Computed values

Q: What does HSE06 ΔSCF on r2SCAN+rVV10 geometries give for a surface Al atom (bonded to F and 3 N; 1.7 Å below the adsorbate-free surface's top heavy atom; one of 5 alike) beside intact adsorbed SiH2Cl2 on partially F-terminated AlN(0001) (three F to every four top Al atoms) (coverage 1.00 × 10¹⁴ cm⁻²) (remark: its lab check passed, but had no case like this; the slab has an unscreened polarization field; the slab's own field lowers the top's lines by roughly 0.55 eV against the substrate's; its calibration, in a metal, may not carry over; at best metastable, as a reacted form is lower; a bond of the surface opens)?
A: The Al 2p3/2 binding energy (referenced to the vacuum level of the adsorbate-free surface, calibrated to one measured line) is 79.69 eV.

Task: estimate the optB88-vdW//rev-vdW-DF2 result for the surface reaction HCOOH(ads) → HCO(ads) + OH(ads) on CH2CHCH2-covered Rh(211) (2.8 CH2CHCH2 per nm²) (simulation cell of 1.07 nm² in the surface plane) (remark: not checked against measurements; an adsorbed state may be short-lived).
Answer: reaction energy at infinite separation of the adsorbed species -0.40 eV

Task: estimate the r²SCAN result for K interstitial in a-HfO2 (net charge +1, mean of the cells) (remark: a learned potential made the glass).
Answer: Q_Bader(K) at the saddle point of the migration path 0.76 e, total spin magnetic moment at the top of the migration barrier 0.0 Bohr magnetons, d_NN(K) at the migration transition state 2.26 Å and strain energy of the amorphous host at the migration saddle point 2.62 eV

Task: estimate the r2SCAN+rVV10 result for MoO2Cl2 on the fully Si–OH terminated Si(111) surface (adsorbed without dissociation, 0.87/nm²) (remark: the gap nearly closes, so it's sensitive to the cell and method; an idealized termination; at best metastable, as a reacted form is lower in r2SCAN+rVV10).
Answer: d_min(Mo_ads-O_surf) 2.19 Å, O-H(surf)···O hydrogen bond length (shortest, H···O) 1.84 Å, largest change in Mo-Cl bond length on adsorption 0.057 Å and largest change in Mo-O bond length on adsorption 0.042 Å